We ran r2SCAN on Ti substituting for Co at the coincidence interface of B20 CoSi(001) with O-terminated α-quartz SiO2(0001) (substituting for Co 0.7 Å from the interface plane, one solute atom per 1.54 nm², matched at 8:7 surface cells, rotated by 0°, SiO2 strained by 2.9% and 1.8%) (remark: not checked against measurements; an idealized interface, with no sites tried inside the SiO2; the partner has distorted; r2SCAN probably overstates its magnetism; the host has moments that may be an artifact; the interface was relaxed in a higher electronic state) and found that its solute segregation energy, referenced to a substitutional site in bulk CoSi (negative values favour segregation) is -1.64 eV. We ran r²SCAN+rVV10 on pristine rutile TiO₂(110) after substitution of 2 Br for each of 5.2 O/nm² (surface area of 1.15 nm² per cell) (remark: a rebuilt layer, which a real surface needn't reach; sensitive to the slab's thickness) and found that its number of broken back bonds per cell is 3. We ran PBEsol on Ti at the Σ27 (115)[1-10] symmetric tilt grain boundary in fcc Cu (1.0 solute atoms per nm²) (remark: the same calculation in r2SCAN missed its lab check; may depend on the cell's size) and found that its impurity segregation energy at its preferred segregation site, relative to its preferred site in bulk copper (negative if bound) is -0.40 eV. We ran r²SCAN+rVV10 on a wurtzite-structured ZnO(0001) thin film with zirconium (0001) top and bottom electrodes shorted together (8 cation planes thick, hcp Zr strained to fit the film, single domain) (remark: this method missed its lab check; an interface reacted; sensitive to the k-mesh; a band edge is near the Fermi level in r2SCAN+rVV10, so carriers may spill into the film; includes any change in the interface's bonding) and found that its change in electron Schottky barrier height on polarization reversal (P away from minus toward the electrode) is 0.09 eV and its effective interfacial screening length is 0.005 Å. We ran PBEsol on r²SCAN geometries on Ru interstitial in a-La₂O₃ (in charge state +2, E_F = (E_VBM + E_CBM)/2, averaged over the most favourable site per cell) (remark: not checked against measurements; a learned potential made the glass; the glass settled further in some cells; this method may prefer other sites) and found that its E_sol vs. bulk Ru is 1.40 eV. We ran HSE06 on a vacancy–H defect pair (v_O–Hᵢ) in monoclinic HfO₂ (space group P2₁/c) (at the O site with 3 Hf neighbors (average distance 2.08 Å), spin moment 0 μB in the +1 charge state and 1 μB in the 0 charge state) (remark: one charge is never the lowest (negative U); such energies were too low in their lab check) and found that its optical ionization energy (vertical) for electron detrapping from charge 0 is 1.39 eV. When an In atom (neighbours O at 2.04, 2.06, 2.09, 2.17 and 2.54 Å; nearest metal Ga at 3.10 Å; 2.18 Å from the defect) at an O vacancy (charge +2; the missing O was bonded to 4 In; nearest metals In at 2.1 Å, In at 2.2 Å, In at 2.4 Å, In at 2.7 Å and In at 3.2 Å) in amorphous In-Ga oxide (In:Ga = 2:1) is calculated with r2SCAN (remark: such values missed their lab check, which had only other elements; a learned potential made the glass; the sign means little, as η is near 1), the QCC C_Q for In-115 is 265 MHz and the η_Q is 0.91. We ran DD-RSH-CAM on Sn on Se's site in rock-salt PbSe (space group Fm-3m) (remark: spin-orbit coupling matters here, and is left out; a charge may not be stable; a lower state may be missing; this method missed its lab check) and found that its ε(-2/+4) − E_v is 0.21 eV and its E_c − ε(-2/+4) is 0.33 eV. When the reaction Ir(EtCp)(cod)* + H* → Ir(cod)* + EtCpH* on Ir(211) precovered with 5.5 H per nm² (1.82 nm² cell, EtCpH: 1-ethylcyclopentadiene, cod: 1,5-cyclooctadiene) is calculated with r²SCAN+rVV10//rev-vdW-DF2 (remark: the same calculation in rev-vdW-DF2 missed its lab check on clean surfaces' barriers; the barrier may be far too high, as the path may not begin at the reactant's lowest pose; the clean surface's value is doubtful; the barrier may be too low, as DFT didn't follow the whole path; the clean surface was searched harder than the layer; only an estimate, as no saddle converged; the clean surface's cell may differ in width), the transition-state energy relative to that on the clean surface, both referenced to the gas phase is 3.18 eV. When N-decorated O vacancy near the interface of amorphous HfO₂ on amorphous In₂O₃ (d_int = 0.0 Å (in a-HfO₂, from interface #1)) is calculated with HSE06 (remark: one site in one model; a lower state of another sort isn't counted; a lower structure may be missing; the defect moves or rebonds away from this site; includes a wider rearrangement of the stack; its depth differs with its charge; not checked against measurements), the energy gain on capture of a free N atom (positive if bound), Fermi level at the a-In₂O₃ valence band maximum is 7.15 eV and the binding energy of N relative to a free N atom (positive if bound), Fermi level at midgap of amorphous In₂O₃ is 4.10 eV. We ran TASK on r²SCAN geometries on Si₃Ge in the P-4m2 structure with 0.521% substitution of Si by Bi (1.9×10²⁰ cm⁻³) (chemically ordered alloy, supercell of neutral dopants, mm2 dopant site with 2 Si and 2 Ge nearest neighbors, lattice constants from undoped r2SCAN, SOC not included) (remark: not checked against measurements; another form is close in energy, and other methods may prefer it) and found that its electron–dopant coupling strength (RMS matrix element × cell volume, Δk = 0.40 Å⁻¹, 0.20 eV from the CB edge) is 89 eV Å³. We ran r²SCAN ΔSCF on r²SCAN+rVV10 geometries on a surface Al atom (bonded to F and 3 N; 1.7 Å below the adsorbate-free surface's top heavy atom; one of 2 alike) beside intact adsorbed SiCl4 on AlN(0001) with a 3:4 ratio of adsorbed F to top-layer Al (at a coverage of 1.00/nm²) (remark: its lab check passed, but had no case like this; the slab has an unscreened polarization field; the slab's own field lowers the top's lines by roughly 0.55 eV against the substrate's; at best metastable, as a reacted form is lower; a bond of the surface opens) and found that its binding energy offset of the aluminum 2p3/2 photoemission peak from the substrate's own peak is -0.48 eV and its ΔBE_initial(Al 2p3/2) vs. substrate peak is -0.89 eV.